Calculated properties

Sc2GeO4 (R-3m, #166), at 4.5 gigapascals
functional: DFT-HSE06
theoretical band gap: 3.11 eV

Ga3BPAs2Sb (P1)
functional: DFT-HSE06
theoretical band gap: 1.11 eV